Computed values

* α-Bi2SeO5 in Aem2, Va_{O} (q = 0) (site 4 of 6), 32-atom cell: PBEsol+D3(BJ) theoretical widest gap near the Fermi level 1.365 eV, theoretical gap between filled and empty levels 1.365 eV
* SnGe3 in P3m1, Sb_{Ge} (next to 4 Ge), 1 in 27: r²SCAN lattice constant a 4.189 Å, lattice constant c 6.906 Å, mean distance from the doped site to its 4 nearest neighbours 2.698 Å, change in volume per atom 1.641 %